First-principles data

Formula & Symmetry & Case & measured & Theory & Remark & Magnetization M [μ_B/atom] \\
\hline
PbMn2Br6 & C2/m & sheet, 1 layer & - & rVV10 & - & 1.1 \\
vanadium(III) oxyfluoride & P4$_{1}$2$_{1}$2 & (001) face, 9.1 Å thick film & - & hybrid DFT (HSE06) & - & 0.7 \\
intermetallic Fe$_{6}$Co$_{5}$Ni & P$\bar{3}$m1 & (10$\bar{1}$0) face, 3.4 Å thick film & - & DFT (PBEsol) & - & 2.2 \\
Fe & P6/mmm & - & Fe (Im-3m): saturation moment per atom = 2.2 μB (bulk) & PBEsol+SOC & doubtful & 0.5 \\
Sc2Mn2CSi2 & I4/mmm & (100) surface, 7.5 Å film & - & r2SCAN+rVV10 & - & 0.8 \\
intermetallic Ta$_{4}$Co$_{3}$Ru$_{5}$Al$_{4}$ & P$\bar{4}$3m & - & - & DFT-LDA & - & 0.1 \\
PtNiFe$_{6}$N$_{2}$ & #225 & - & - & TM & - & 1.6 \\
titanium vanadium oxide Ti$_{3}$VO$_{8}$ & Immm & - & - & DFT (r2SCAN) & - & 0.1 \\
intermetallic Mn$_{2}$Fe$_{2}$Co$_{3}$ & I4/mmm & - & - & DFT (PBEsol) & - & 1.7 \\
titanium cobalt silicide TiCo$_{2}$Si & - & (110)-oriented film, roughly 8 Å in thickness, outermost Co sites occupied by Rh & - & hybrid DFT (HSE06) & doubtful & 0.3 \\
intermetallic Nb$_{3}$WCo$_{2}$ & P4/mmm & - & - & HSEsol & - & 0.6 \\
intermetallic WRh$_{2}$Co & - & (100)-oriented film, thickness ≈ 8 Å, indexed as {0001} in the underlying hexagonal cell & - & hybrid DFT (HSE06) & - & 0.3 \\
Co4Ni5 & I4/mmm & (100) surface, 7.4 Å film & - & DFT (r2SCAN) & - & 1.3 \\
Pb2RuBiO6 & P21/c & (001) surface, 8.3 Å film & - & r2SCAN+rVV10 & not the ground state & 0.3 \\
Pu2Ni2Sn & P4/mbm & - & - & DFT-LDA & not the ground state & 2.0 \\
intermetallic MnFe$_{2}$Ga & Immm & (010) face, 6.0 Å thick film & - & DFT (PBEsol) & - & 1.8 \\
platinum iron oxide PtFeO$_{2}$ & R$\bar{3}$m & (11$\bar{2}$0) face, 4.2 Å thick film & - & DFT (PBEsol) & - & 0.7 \\
intermetallic Nb$_{5}$Fe & C2/m & - & - & r2SCAN+rVV10 & - & 0.1 \\
intermetallic V$_{2}$MnPd$_{8}$ & - & (100)-oriented film, ~13 Å thick, indexed on the ordered crystal's axes & - & DFT (PBEsol) & doubtful & 0.4 \\
intermetallic CoPt$_{2}$ & I4/mmm & (110) face, 5.7 Å thick film & - & DFT (PBEsol) & - & 0.9 \\
intermetallic Co$_{3}$NiCu$_{3}$ & I4mm & (100) face, 5.0 Å thick film & - & DFT (r2SCAN) & - & 0.9 \\
molybdenum vanadium oxide Mo$_{2}$VO$_{6}$ & P4$_{2}$/mnm & (001) face, 8.3 Å thick film & - & DFT (r2SCAN) & doubtful: the cell's symmetry or starting geometry may have kept it from a lower structure & 0.1 \\
Pt6Ni5P & Immm & (010) surface, 10.4 Å film & - & DFT (r2SCAN) & - & 0.5 \\
intermetallic Fe$_{3}$Co$_{2}$Ni$_{7}$ & C2 & (001) face, 18.1 Å thick film & - & DFT (r2SCAN) & - & 1.4 \\